Computed values

crystal  symmetry  theory  crystal density [g/cm³]  formation energy with respect to competing phases [meV atom⁻¹]  atomization energy per atom [eV/atom]  density of states at the Fermi energy [per eV per atom]
ZnZr5ScSb  Immm, No. 71  r²SCAN  6.72  85  4.89  0.72